Calculated properties

| Crystal | Symmetry | Theory | Remark | Enthalpy of formation [eV/atom] |
|---|---|---|---|---|
| Lu4Hf3O12 | P-1, No. 2 | HSE06 | - | -3.69 |
| PbSnTe2 | R3m, No. 160 | PBEsol | - | -0.28 |
| BeZnCd8S4Te6 | Pm | HSE06 | - | -0.61 |
| ZrCoGa2 | Cmcm, No. 63 | r2SCAN | - | -0.53 |
| ZrTi3N4 | I4/mmm | r2SCAN | - | -1.89 |
| V4GaGe | P4/mmm, No. 123 | r2SCAN | - | -0.30 |
| MgCdHgTe3 | Cm, No. 8 | r2SCAN+rVV10 | doubtful: it includes the strain energy of another functional's geometry | -0.55 |
| Mg2CdZn2Se5 | Imm2, No. 44 | HSE06 | - | -1.06 |
| HfZrMoS6 | P312 | r2SCAN+D3(BJ) | - | -1.40 |
| AlGaSe3 | Cc, No. 9 | HSE06 | - | -0.85 |
| Ti3MoPt | Cmcm, No. 63 | mBEEF | doubtful: it includes the strain energy of another functional's geometry | -0.61 |
| Ta2Nb2Pt5 | Immm | vdW-DF3-opt1 | doubtful: it includes the strain energy of another functional's geometry | -0.51 |
| KRb3Li4Te4 | I4mm, No. 107 | r2SCAN | - | -1.26 |
| L21 ScCu2Al | - | PBEsol | - | -0.44 |
| K2MgGeSe4 | I-42m, No. 121 | TM | doubtful: it includes the strain energy of another functional's geometry | -1.03 |
| NaAgGaBO4 | I-4 | MACE-MPA-0 (machine-learned potential) | - | -1.80 |
| BaMoF6 | R-3m, No. 166 | r2SCAN+D3(BJ)-ATM | - | -3.32 |
| Cr2Co3Ir3 | Fmmm | r2SCAN | doubtful | -0.09 |
| Ag2Ta2Se5S | Cm, No. 8 | LDA | doubtful: it includes the strain energy of another functional's geometry | -0.55 |
| ZrPbO4 | I41md, No. 109 | LDA | doubtful: it includes the strain energy of another functional's geometry | -2.43 |
| Ga6Al2N7P | P3m1, No. 156 | r2SCAN | - | -0.72 |
| ordered In0.8Al0.2N | I-4m2, No. 119 | MACE-MPA-0 (machine-learned potential) | - | -0.21 |
| ordered Sr3As0.5P1.5 | Cm, No. 8 | PBEsol | - | -1.06 |
| HfZr2Ga2 | P4/mbm, No. 127 | r2SCAN+SOC | doubtful: it includes the strain energy of another functional's geometry | -0.60 |
| TiNb2Zn6 | P6/mmm | TM | doubtful: it includes the strain energy of another functional's geometry | -0.12 |
| SrIn2Bi | Pmmn, No. 59 | r2SCAN+SOC | doubtful: it includes the strain energy of another functional's geometry | -0.44 |
| Ag5Cu | Amm2, No. 38 | HSE06 | doubtful: it includes the strain energy of another functional's geometry | 0.05 |
| TaNbNi | Fmmm, No. 69 | PBEsol | - | -0.22 |
| Zr6N6Te2S | P-31m | r2SCAN | - | -1.73 |
| Pd3Cu4 | R-3, No. 148 | SevenNet-0 (machine-learned potential) | - | -0.11 |
| BaInP | Pnma, No. 62 | PBEsol+D3 | doubtful: it includes the strain energy of another functional's geometry | -0.81 |
| SrRh2Zn | R-3m, No. 166 | GAM | doubtful: it includes the strain energy of another functional's geometry | 0.02 |